DFT results

Na3AsS3 (P213), (100) surface | band alignment in G0W0 (on r2SCAN's bands) (remark: about 0.6 eV less on a face of like energy) | G0W0 driving force for photocatalytic hydrogen evolution at pH 7 2.30 eV
(100)-oriented Ba2Bi2O5 surface (P2_1/c), against: water | band alignment in G0W0 (on r2SCAN's bands) | G0W0 driving force for photocatalytic hydrogen evolution at pH 7 1.62 eV | hole driving force for water oxidation (G0W0, pH 7) 0.49 eV | minimum band-edge margin for straddling the water redox potentials at neutral pH at the G₀W₀ level 0.49 eV
In2TiO5 (Pnma), (101) surface | band alignment in G0W0 (on r2SCAN's bands) | G0W0 driving force for photocatalytic hydrogen evolution at pH 7 -0.13 eV | hole driving force for water oxidation (G0W0, pH 7) 2.76 eV | G₀W₀ minimum band-edge margin for overall water splitting at neutral pH on the lowest-energy surface -0.13 eV
NdTa2O6F (Imma), (110) surface | band alignment in G0W0 (on r2SCAN's bands) (remark: about 0.5 eV less on a face of like energy) | G0W0 driving force for photocatalytic hydrogen evolution at pH 7 0.63 eV | G₀W₀ minimum band-edge margin for overall water splitting at neutral pH on the lowest-energy surface 0.63 eV